Simulation summary

According to DD-r2SCAN, the Si–vacancy complex (SiAl–VLa) in rhombohedral LaAlO₃ (minimum-energy configuration at every charge state) (remark: rough, as the host's stress is far from linear; its two charges lie on unlike sites or axes; not checked against measurements) has a pressure dependence of the (-1/-2) level above EV, d(ET − EV)/dP of -5 meV/GPa and a pressure coefficient of EC − ε(-1/-2) of -3 meV/GPa.